Computed values

formula, space group, case, functional, result
tetragonal Nb₆RhW(100), I4/mmm, t_film = 9.1 Å, DFT (r2SCAN), WF 4.37 eV
Ga5Al2N7, R3m, -, hybrid DFT (HSE06), a 3.154 Å; length of lattice vector c 54.08 Å